Compound; Space group; Theory; Fe 3d PDOS per atom integrated over occupied states; Band center ε_3d − E_F of occupied Fe states [eV]; Rh 4d PDOS per atom integrated over occupied states; Band center ε_4d − E_F of occupied Rh states [eV]
Fe3Rh; Fm-3m; DFT (r2SCAN); 6.7; -2.72; 8.4; -3.21